DFT results

Crystal; Case; Theory; Remark; Result
melt-quenched amorphous InGaZnO4 (quench rate 3 K/ps); "O atom (bonded to 2 In and 1 Zn; 1.79 Å from the defect) at interstitial H (charge +1; as a hydroxyl; nearest metals Ga at 2.3 Å, Ga at 2.6 Å, In at 2.8 Å, In at 3.1 Å and In at 3.1 Å)"; HSE06 on r2SCAN geometries; "such values missed their lab check; a learned potential made the glass"; ¹⁷O C_Q 2.91 MHz
dehydrated a-SiO2 (1.4 free OH nm⁻², strained and exposed Si); "reaction [C6H5N]H* + MoCl5 → [C6H5N]MoCl4* + HCl at a full inhibitor layer of aniline (bound by aniline → C6H6N* + H*; 1.4 per nm²), in-plane cell area 1.45 nm², pressure of the gas 10 Pa"; transition-state theory on r2SCAN+rVV10; "not checked against measurements; one patch of a glass that a learned potential made; the slab has a lower form; with estimated vibrations"; "Arrhenius activation energy of the surface reaction starting from the adsorbed state at 400 °C 1.70 eV; log10(A / s⁻¹) for the reaction from the adsorbed state at 400 °C 13.6; log10 k_fwd (k_fwd in s⁻¹, adsorbed reactant) at 400 °C 0.9; log10 of the reverse rate constant in s⁻¹ at 400 °C 5.1; kB T² d ln k_des/dT for the gaseous product at 400 °C 0.42 eV; log10 A (s⁻¹) for desorption of the gaseous product at 400 °C 15.1"
MoF6 adsorbed on Ru(0001) bearing a monolayer H overlayer in fcc hollows; not dissociated, surface concentration 0.99E14 cm-2; r2SCAN+rVV10; not checked against measurements; energy of adsorption, negative when adsorption is favorable -0.58 eV